Computed values

Within r2SCAN+rVV10, the band of the rock of CH3 bonded to C (mixed with the rock of CH2 bonded to C and N; the lower in wavenumber of 2 such; 2 modes per cell) at the reacting site after the step N-H* + Hf(NEtMe)4 → N-Hf(NEtMe)3* + HNEtMe on (10$\bar{1}$0) surface of AlN with one NH$_2$ group bonded to each outermost aluminum and one hydrogen atom to each outermost nitrogen (0.9 nm² surface cell) (remark: noisy force constants; the product may have lower forms) is found to have a portion of the band attributable to the stated motion of 47 %.
Within r2SCAN+rVV10, the band of the rock of CH3 bonded to C (mixed with the C-C stretch of CH3 bonded to C; the 3rd highest in wavenumber of 5 such; 4 modes per cell) at the reacting site after the step SiH3(NiPr2) → SiH3* + NiPr2* on bare Ru(0001) (1.0 nm² cell) (remark: the product may have lower forms) is found to have a portion of the band attributable to the stated motion of 65 %.
The band of the C-C stretch of CH3 bonded to C (mixed with the wag of CH2 bonded to C and Si; one mode per cell) at the reacting site after the step N-H* + Si(nPr)Cl3 → N-Si(nPr)Cl2* + HCl on β-Si$_3$N$_4$(0001) surface terminated with 6.0 NH$_2$ and 6.0 NH per nm² (1.5 nm² surface cell) was studied in r2SCAN+rVV10 (remark: the product may have lower forms), where its portion of the band attributable to the stated motion equals 64 %.
The band of the antisymmetric Mo-O stretch of O bonded to two Al and Mo (mixed with the skeletal bend at Al bonded to six O; 2 modes per cell) at the reacting site after the step O-H* + (O)2MoF4* → (O)3MoF3* + HF (earlier: MoF6 binds at O-H and loses F as HF, then the grafted group loses F as HF to another O-H) on hydroxylated α-Al$_2$O$_3$(0001) with a bridging OH density of 15.3 nm⁻² (1.4 nm² surface cell) was studied in r2SCAN+rVV10 (remark: the product may have lower forms; less sure, as it couples to atoms that were held), where its portion of the band attributable to the stated motion equals 52 %.
Within r2SCAN+rVV10, the band of the bend of OH bonded to Si (mixed with the Si-O stretch of OH bonded to Si; the lower in wavenumber of 2 such; one mode per cell) at the reacting site after the step O-H* + O-Hf(OH)3* → (O)2Hf(OH)2* + H2O (earlier: HfCl4 binds at O-H and loses Cl as HCl, then H2O replaces the grafted group's Cl with OH, releasing HCl (three times)) on SiO$_2$ (amorphous, surface OH: 4.1 nm⁻²) (1.5 nm² surface cell) (remark: one small patch, and a learned potential made the glass; the product may have lower forms) is found to have a portion of the band attributable to the stated motion of 52 %.
Within r2SCAN+rVV10, the band of the Hf-O stretch of OH bonded to two Hf (mixed with the bend of OH bonded to two Hf; the higher in wavenumber of 2 such; one mode per cell) at the reacting site before the step O-H* + O-Hf(OH)3* → (O)2Hf(OH)2* + H2O (earlier: HfCl4 binds at O-H and loses Cl as HCl, then H2O replaces the grafted group's Cl with OH, releasing HCl (three times)) on hydroxylated monoclinic HfO2(-111), with 2.3 terminal OH and 2.3 bridging OH per nm² (1.3 nm² cell) (remark: less sure, as it couples to atoms that were held) is found to have a portion of the band attributable to the stated motion of 56 %.
Within r2SCAN+rVV10, the band of the skeletal bend at CH bonded to two C and Ru (mixed with the antisymmetric Ru-C stretch of CH bonded to two C and Ru; the lower in wavenumber of 2 such; 2 modes per cell) at the reacting site after the step RuCp2 → Ru(C5H5)* + C5H5* on bare Al(111) (1.1 nm² cell) (remark: the product may have lower forms) is found to have a portion of the band attributable to the stated motion of 76 %.
Within r2SCAN+rVV10, the band of the rock of CH3 bonded to C (mixed with the C-C stretch of CH3 bonded to C; the highest in wavenumber of 3 such; one mode per cell) at the reacting site before the step O-H* + O-SiH2(NHtBu)* → (O)2SiH2* + tBuNH2 (earlier: SiH2(NHtBu)2 binds at O-H and loses NHtBu as tBuNH2) on InGaZnO$_4$ (amorphous, surface OH: 6.9 nm⁻²) (1.2 nm² surface cell) (remark: one small patch, and a learned potential made the glass) is found to have a portion of the band attributable to the stated motion of 51 %.
The band of the rock of SH2 bonded to Zn (mixed with the wag of SH2 bonded to Zn; the higher in wavenumber of 2 such; one mode per cell) at the reacting site after the step S-H* + HfCl4 → S-HfCl3* + HCl on H$_2$S/zb-ZnS(110) (one molecule per top-layer Zn, 1/3 dissociated into SH and H) (1.2 nm² surface cell) was studied in r2SCAN+rVV10 (remark: the product may have lower forms), where its portion of the band attributable to the stated motion equals 53 %.
The band of the bend of CH bonded to two C, Ir and Ru (the 3rd highest in wavenumber of 3 such; 2 modes per cell) at the reacting site after the step Ru(EtCp)2 → C14H17Ru* + H* (Ru(EtCp)2 dissociates at a C-H bond of an ethyl's CH3) on bare Ir(111) (1.0 nm² cell) was studied in r2SCAN+rVV10 (remark: the product may have lower forms), where its portion of the band attributable to the stated motion equals 30 %.
Within r2SCAN+rVV10, the band of the rock of CH2 bonded to C and N (mixed with the rock of CH3 bonded to C; one mode per cell) at the reacting site after the step Ge-H* + Hf(NEtMe)4 → Ge-NEtMe* + HfH(NEtMe)3 on (2×1)-reconstructed Ge(100) surface with each dimer atom capped by a single H (1.3 nm² surface cell) (remark: the product may have lower forms) is found to have a portion of the band attributable to the stated motion of 46 %.
Within r2SCAN+rVV10, the band of the rock of CH3 bonded to C (mixed with the twist of CH2 bonded to C and Zn; the highest in wavenumber of 5 such; one mode per cell) at the reacting site after the step ZnEt2 → ZnEt* + Et* on bare Mo(110) surface (1.1 nm² surface cell) (remark: the product may have lower forms) is found to have a portion of the band attributable to the stated motion of 46 %.
The band of the bend of CH bonded to two C and Ru (mixed with the C-C stretch of CH bonded to two C and Ru; the highest in wavenumber of 6 such; 2 modes per cell) at the reacting site after the step RuCp2 → Ru(C5H5)* + C5H5* on bare W(110) surface (1.1 nm² surface cell) was studied in r2SCAN+rVV10 (remark: the product may have lower forms), where its portion of the band attributable to the stated motion equals 59 %.
Within r2SCAN+rVV10, the band of the rock of CH3 bonded to N (the highest in wavenumber of 4 such; one mode per cell) at the reacting site after the step SiMe3(NMe2) → SiMe3* + NMe2* on bare Cu(110) surface (1.1 nm² surface cell) (remark: the product may have lower forms) is found to have a portion of the band attributable to the stated motion of 79 %.
The band of the Si-O stretch of OH bonded to Si (2 modes per cell) at the reacting site before the step O-H* + Hf(NEtMe)4 → O-Hf(NEtMe)3* + HNEtMe on silicon (100)-(2×1) surface with one OH group and one hydrogen atom per dimer and the groups lined up on one side of the row (1.2 nm² surface cell) was studied in r2SCAN+rVV10, where its portion of the band attributable to the stated motion equals 80 %.